| crystal | case | theory | remark | transition level below conduction band (0/-2) [eV] | transition level above valence band (0/-2) [eV] |
|---|---|---|---|---|---|
| interstitial O in amorphous InGaZnO4 of low density (4.75 g/cm³) | at a site where it rests at charge 0 as a peroxide ion, with O bonded to Ga at 1.84 Å, and O bonded to Zn at 1.90 Å, In at 2.18 Å | HISS | a learned potential made the glass; not checked against measurements, and a related check on crystals missed; one site in one model | 1.18 | 2.27 |